We ran DD-RSH-CAM on the point defect Na_Ga in GaN and found that its nearest-neighbor Na-N distance (charge state -2) is 2.16 angstrom and its off-center displacement of Na (charge state -2) is 0.01 angstrom.